DFT results

| Formula | Symmetry | Functional | Bulk modulus [GPa] |
|---|---|---|---|
| HgZn3Se4 | Pmn21 | r2SCAN+rVV10 | 64 |
| Ti4CO | I-4m2 | r²SCAN | 176 |
| Ga3O3N | R-3m, rhombohedral | r²SCAN | 213 |
| Pd3AgBi | P21/m | r²SCAN | 131 |
| HfTe | P4/nmm | r²SCAN | 43 |
| Sb2Si2Te5 | P-3m1, trigonal | r2SCAN+D4 | 34 |
| Tb-Ga compound TbGa3 | P63/mmc, hexagonal | r²SCAN | 79 |
| C15 Al2Lu | - | r²SCAN | 91 |
| Zr5Si2Bi | I4/mcm, tetragonal | r²SCAN | 122 |
| zinc chromium oxide (Zn3Cr3O8) | R-3m, rhombohedral | r2SCAN+U | 193 |
| FeLaTeO6 | P-31c, trigonal | r²SCAN | 140 |
| bismuth niobium oxide (Bi24Nb2O41) | P222, orthorhombic | r²SCAN | 55 |